At the r2SCAN+rVV10 level, the reaction O-GaCl2* + H2O → O-GaCl(OH)* + HCl (co-reactant's ligand exchange; following O-H* + GaCl3 → O-GaCl2* + HCl; the grafted Ga is bonded to one O and one OH of the surface) on hydroxylated wurtzite ZnO(0001), with 5.6 bridging OH per nm² (1.08 nm² cell) (remark: the polar slab has an unscreened field; the reference surface relaxed to a lower form; the saddle covers only part of the step) shows a TS distance between the Ga and O atoms that become bonded of 2.48 angstrom, a TS distance between the H and O atoms that become bonded of 1.08 angstrom, a TS distance between the H and Cl atoms that become bonded of 2.75 angstrom, a TS bond length of the shorter of the two O–H bonds that are cleaved of 0.96 angstrom, a transition-state interatomic distance of the O–H bond broken in the reaction, larger of two values of 1.37 angstrom and a d(Ga–Cl) at the TS (bond cleaved) of 2.17 angstrom.